Within DFT-PBEsol, a single O adatom on Al(110) (remark: not checked against measurements) is found to have an adatom adsorption energy E_ads (gas-phase atom as zero, negative if bound) of -7.523 eV.

one adsorbed Nb atom on an Cu(111) substrate was studied in r²SCAN+rVV10 (remark: this method missed its lab check on metal adatoms), where its adatom adsorption energy E_ads (gas-phase atom as zero, negative if bound) equals -3.423 eV.

Within r²SCAN+rVV10, a single P adatom on Ru(10-10) (remark: not checked against measurements; the slab's magnetism may be an artefact) is found to have an adatom adsorption energy E_ads (gas-phase atom as zero, negative if bound) of -6.221 eV.

an isolated Ga adatom on H-covered Si(111) (H bound 1:1 to the top-layer Si atoms) was studied in rev-vdW-DF2 (remark: the same calculation in r2SCAN+rVV10 missed its lab check on metal adatoms), where its adatom adsorption energy E_ads (gas-phase atom as zero, negative if bound) equals -0.870 eV.

Within rev-vdW-DF2, Zr/MgO(100) (single adatom, bare surface) (remark: the same calculation in r2SCAN+rVV10 missed its lab check on metal adatoms; functionals disagree on its spin) is found to have an adatom adsorption energy E_ads (gas-phase atom as zero, negative if bound) of -2.059 eV.

Within r²SCAN+rVV10, one adsorbed In atom on an Os(0001) substrate (remark: this method missed its lab check on metal adatoms) is found to have an adatom adsorption energy E_ads (gas-phase atom as zero, negative if bound) of -3.511 eV.

a single Al adatom on Rh(111) was studied in RPBE (remark: the same calculation in r2SCAN+rVV10 missed its lab check on metal adatoms), where its adatom adsorption energy E_ads (gas-phase atom as zero, negative if bound) equals -3.955 eV.

Within r²SCAN+rVV10, one adsorbed Zn atom on an Pd(111) substrate (remark: this method missed its lab check on metal adatoms; the slab's magnetism may be an artefact) is found to have an adatom adsorption energy E_ads (gas-phase atom as zero, negative if bound) of -2.293 eV.